r²SCAN gives TiFeNiGa (space group #216) an electronic density of states at the Fermi level N(EF) of 0.43 per eV per atom.

r²SCAN gives Mg₂Ir₅B₂As (space group #127) an electronic density of states at the Fermi level N(EF) of 0.27 per eV per atom.

r2SCAN+rVV10 predicts that Ba2La4Sb3O2 (space group I4/mmm) has an electronic density of states at the Fermi level N(EF) of 0.35 per eV per atom.

r²SCAN gives Cr₄RuIr (space group #216) an electronic density of states at the Fermi level N(EF) of 0.70 per eV per atom.

r²SCAN gives Sc₂Pt₆Al₁₅ (space group #63) an electronic density of states at the Fermi level N(EF) of 0.30 per eV per atom.

r²SCAN gives Ba₃Au₂ (space group #164) an electronic density of states at the Fermi level N(EF) of 0.64 per eV per atom.

r2SCAN+rVV10 predicts that BaScBi (space group #139) has an electronic density of states at the Fermi level N(EF) of 0.62 per eV per atom.

r²SCAN predicts that CdMnCrS4 (space group Imma) has an electronic density of states at the Fermi level N(EF) of 0.26 per eV per atom.

r²SCAN gives Y₃Pd₅ (space group #63) an electronic density of states at the Fermi level N(EF) of 0.35 per eV per atom.

r²SCAN gives Mg₄In₅Bi (space group #47) an electronic density of states at the Fermi level N(EF) of 0.40 per eV per atom.

r²SCAN predicts that La₃Fe₂ (space group #12) has an electronic density of states at the Fermi level N(EF) of 0.99 per eV per atom.

r2SCAN+rVV10 predicts that Tl3Mn2VTe6 (space group C2/m) has an electronic density of states at the Fermi level N(EF) of 0.39 per eV per atom.

r²SCAN predicts that GdYAl₆ (space group #187) has an electronic density of states at the Fermi level N(EF) of 0.31 per eV per atom.

r²SCAN gives Hf₂Co₃Si₅ (space group #36) an electronic density of states at the Fermi level N(EF) of 0.27 per eV per atom.

r2SCAN+rVV10 gives Sr₃CaY₃Te₈ (space group #166) an electronic density of states at the Fermi level N(EF) of 0.23 per eV per atom.

r²SCAN predicts that Ni₅CuB₂ (space group #71) has an electronic density of states at the Fermi level N(EF) of 0.40 per eV per atom.

r2SCAN+rVV10 gives ordered AuTe₀.₅Se₀.₅ (space group #8) an electronic density of states at the Fermi level N(EF) of 0.16 per eV per atom.

r²SCAN gives Ba₂Pd₄PtSb₃ (space group #115) an electronic density of states at the Fermi level N(EF) of 0.57 per eV per atom.

r²SCAN gives ordered LaGa₀.₅Al₀.₅ (space group #38) an electronic density of states at the Fermi level N(EF) of 0.70 per eV per atom.

r2SCAN+rVV10 gives Y₄BiAs₂Se (space group #10) an electronic density of states at the Fermi level N(EF) of 0.24 per eV per atom.

r²SCAN gives La₃Ni₂Rh₂Ge₄ (space group #71) an electronic density of states at the Fermi level N(EF) of 0.63 per eV per atom.

r²SCAN gives CaRuP (space group P4/nmm) an electronic density of states at the Fermi level N(EF) of 0.68 per eV per atom.

r²SCAN predicts that Ca2Ag3Zn (space group Cm) has an electronic density of states at the Fermi level N(EF) of 0.44 per eV per atom.

r²SCAN predicts that SrCu₉Ge₄ (space group #140) has an electronic density of states at the Fermi level N(EF) of 0.18 per eV per atom.

r²SCAN predicts that BaAgAlSn₂ (space group #119) has an electronic density of states at the Fermi level N(EF) of 0.22 per eV per atom.

r²SCAN predicts that LaRh₂IrAl₄ (space group #166) has an electronic density of states at the Fermi level N(EF) of 0.35 per eV per atom.

r²SCAN predicts that Rh₅CuZn₂B₂ (space group #127) has an electronic density of states at the Fermi level N(EF) of 0.38 per eV per atom.

r2SCAN+rVV10 predicts that K₂Pa₂PuSe₆ (space group #12) has an electronic density of states at the Fermi level N(EF) of 0.36 per eV per atom.

r²SCAN gives EuNi₂Si₂ (space group #139) an electronic density of states at the Fermi level N(EF) of 0.87 per eV per atom.

r²SCAN predicts that Nb₂Fe₃Al (space group #194) has an electronic density of states at the Fermi level N(EF) of 0.86 per eV per atom.

r²SCAN predicts that YPtP (space group #194) has an electronic density of states at the Fermi level N(EF) of 0.42 per eV per atom.

r²SCAN predicts that ThAl₂ (space group #227) has an electronic density of states at the Fermi level N(EF) of 0.88 per eV per atom.